DFT results

Calculations on the bcc Mo(110) / 7.2 C atoms per nm² / hcp Ru(0001) junction (layers listed bottom to top, 14:15 commensurate supercell, up to 1.4% strain, close-packed directions misaligned by 11° between successive crystals) with RPBE (remark: the same calculation in r2SCAN missed its lab check; an idealized interface; the parted faces rebuild; a lower structure may exist) yield a work of separation (at the weakest cut) of 3.82 J/m².
Calculations on fcc-Ir(111)/S/fcc-Ir(111) with an interfacial S areal density of 6.9 nm⁻² (layers from bottom to top, close-packed rows in parallel, the two leads related by a twin) with RPBE (remark: the same calculation in r2SCAN missed its lab check; an idealized interface; the parted faces rebuild) yield a work of separation (at the weakest cut) of 1.58 J/m².
Calculations on the C54 TiSi2(001) / 7.7 O atoms per nm² / bcc Mo(110) junction (stack reads bottom to top, 4-to-11 surface-cell matching with strain ≤ 2%, crystal-to-crystal rotation of close-packed rows 13°, lattice constants a < b < c) with RPBE (remark: the same calculation in r2SCAN missed its lab check; an idealized interface; the parted faces rebuild; a lower structure may exist) yield a work of separation (at the weakest cut) of 1.24 J/m².
Calculations on the Σ25 (710)[001] symmetric tilt grain boundary in diamond-cubic Si with DFT (PBEsol) (remark: not checked against measurements) yield a work of separation of 2.29 J/m².
Calculations on the (01-12) twin boundary in corundum Al2O3 with HSE06 hybrid DFT (remark: not checked against measurements) yield a work of separation of 2.88 J/m².
With RPBE, we obtain for the (323) twin boundary in θ-CuAl2 (remark: not checked against measurements) a work of separation of 1.78 J/m².
With DFT (PBEsol), we obtain for the Σ29 (423)[11-2] symmetric tilt grain boundary in fluorite NiSi2 (remark: not checked against measurements) a work of separation of 1.81 J/m².
With RPBE, we obtain for the Σ31 (7-32)[11-2] symmetric tilt grain boundary in rock-salt TiN (remark: not checked against measurements) a work of separation of 1.87 J/m².
With DFT (PBEsol), we obtain for the Σ3 (110) twist grain boundary in rock-salt TaC (remark: not checked against measurements) a work of separation of 3.94 J/m².
With r2SCAN meta-GGA, we obtain for the Σ37 (750)[001] symmetric tilt grain boundary in fcc Cu (remark: not checked against measurements) a work of separation of 3.06 J/m².
With DFT (PBEsol), we obtain for the BCC Mo asymmetric tilt GB (Σ3, GB planes (55-1)/(117), tilt axis [1-10]) (remark: not checked against measurements) a work of separation of 5.29 J/m².
With RPBE, we obtain for WSi2 (C11b), (301)[010] symmetric tilt grain boundary (remark: not checked against measurements) a work of separation of 3.22 J/m².
With DFT (PBEsol), we obtain for the bcc Mo(110) / 7.1 N atoms per nm² / bcc W(110) junction (layers bottom-up, max. strain 0.3%, close-packed directions parallel) (remark: the same calculation in r2SCAN missed its lab check; an idealized interface) a work of separation (at the weakest cut) of 4.49 J/m².
With r2SCAN meta-GGA, we obtain for the Σ7 (111) twist grain boundary in fluorite CoSi2 (remark: not checked against measurements; may include another fault beside the boundary; a lower structure may exist) a work of separation of 2.26 J/m².
With r2SCAN meta-GGA, we obtain for the twin boundary on (21-32) in hcp Os (remark: not checked against measurements) a work of separation of 5.73 J/m².
With DFT (PBEsol), we obtain for the Σ53 (6-41)[11-2] symmetric tilt grain boundary in fcc Rh (remark: not checked against measurements) a work of separation of 4.37 J/m².